First-principles data

Al5 C3 N1 (space group P63mc, No. 186) (+0.5% axial strain in the [11-20] direction) was studied in DFT-PBEsol, where its ε(0) equals 15.4.
Al2 In1 N3 (space group P3m1, No. 156) ((10-10)-plane biaxial strain: +1.5%) was studied in DFT-PBEsol (remark: doubtful), where its ε(0) equals 10.5.
Within DFT-PBEsol, Al1 Ga3 Mg2 O8 (space group R-3m, No. 166) (+3% shear deformation between [11-20] and [1-100]) is found to have an ε(0) of 9.8.
SrSnF6 (space group Fm-3m) was studied in DFT (LDA), where its ε(0) equals 4.4.
Ca2 I1 N1 (space group P63/mmc, No. 194) was studied in DFT-PBEsol, where its ε(0) equals 14.8.
Na2PdH6 (space group Fm-3m) (+3% uniaxial strain along [001], other dimensions held) was studied in DFT-PBEsol, where its ε(0) equals 7.9.
Within DFT-PBEsol, Cl6 K2 La1 Rb1 (space group R3, No. 146) (+1.5% axial strain in the [0001] direction) is found to have an ε(0) of 5.5.
Sr2AlNbO6 (space group Fm-3m) was studied in DFT-PBEsol, where its ε(0) equals 28.1. Measurements on it find a static permittivity of 19 (ceramic, at 8.3 GHz, sintered in oxygen).
Ca2InPN4 (space group Pmn21) was studied in DFT-PBEsol (remark: doubtful), where its ε(0) equals 11.8.
lithium hexafluorotitanate (space group P-31m, No. 162) (+2.25% shear deformation between [0001] and [1-100]) was studied in DFT-PBEsol, where its ε(0) equals 11.7.
Within DFT-PBEsol, Ge1 N4 Si1 Sn1 (space group Imma, No. 74) (remark: doubtful) is found to have an ε(0) of 17.4.
Al2 As4 Sr3 (space group C2/c, No. 15) was studied in DFT-PBEsol (remark: doubtful), where its ε(0) equals 17.6.